Calculated properties

At the r2SCAN level, amorphous InGaZnO4 (cooled at 3 K/ps) (remark: a learned potential made the glass) shows a share of Ga atoms that are 4-coordinate of 70 %, a share of Ga atoms that are 5-coordinate of 29 % and a share of Ga atoms that are 6-coordinate of 2 %.